Calculated properties

r2SCAN meta-GGA run on chalcopyrite ZnGeN2 finished: density = 6.09 g/cm³, decomposition energy (negative if stable) = 6 meV atom⁻¹, energy of cohesion = 4.06 eV/atom
r2SCANh run on trigonal Bi2Ti2O7 in P32 finished: average volume per atom = 12.9 A^3/atom
r2SCAN+rVV10 run on monoclinic Ag2CdSiTe2Se2 in C2 finished: net magnetization = 0.00 Bohr magnetons per atom
r2SCAN meta-GGA run on trigonal Mn3Ni2Rh in P-3m1 finished: maximum atomic magnetic moment μ_max = 3.80 μB, saturation magnetisation μ_0M_s = 2.09 T, magnitude of the spin polarisation P at the Fermi energy = 98 %, min(E_non-FM) − E_FM = 79 meV per magnetic atom
r2SCAN+rVV10 run on monoclinic IrSiS in P21/c finished: formation enthalpy = -0.72 eV/atom
r2SCAN's bands fitted to HSE06's (with spin-orbit coupling) run on orthorhombic As2S3 in Pnma, temperature: 600, bands: hse06, doping: 21 finished: E_g used (HSE06+SOC, < 0 for band overlap) = 1.78 eV
r2SCAN+U run on tetragonal Nb2VO3 in P4/mmm finished: net magnetization = 0.00 Bohr magnetons per atom
r2SCAN+rVV10 run on tetragonal Ag2In2TiS4 in P42/mcm finished: density = 4.62 g/cm³, energy of cohesion = 3.83 eV/atom
r2SCAN+rVV10 run on cubic La4As3 in I-43d, (310)-oriented surface finished: specific surface energy = 1.13 J/m^2
Boltzmann equation in PET-MAD, on a structure that the potential relaxed and DFT didn't run on rhombohedral ZnNiAu6O12 in R-3m, temperature: 300, grain: 50 finished: ratio of coherences' conductivity κ_C to total lattice thermal conductivity at 300 K (Boltzmann equation, machine-learned force field) = 1.59 %, Γ_4ph/Γ_total of heat-carrying modes (300 K, BTE, ML potential) = 5.5 %, Λ_50 at 300 K (phonon BTE, MLIP) = 195.8 nm, κ_ph(300 K) along a from Boltzmann transport with a machine-learned force field = 20.51 W/m-K, MLIP-based phonon thermal conductivity in the b direction at 300 K from Boltzmann transport theory = 20.51 W/m-K, lattice thermal conductivity κ_L in the c direction at 300 K from the phonon BTE with a machine learning interatomic potential = 20.67 W/m-K
Boltzmann equation in the hybrid HSE06 run on orthorhombic CuPdO2 in Pmmm, temperature: 300 finished: mean relative phonon linewidth at 300 K (BTE, HSE06) = 0.58 %, relative coherence contribution to the lattice thermal conductivity at 300 K (BTE, HSE06) = 0.13 %
r2SCAN+rVV10 run on triclinic Na5InP6O18 in P1 finished: density = 3.02 g/cm³, energy of cohesion = 5.03 eV/atom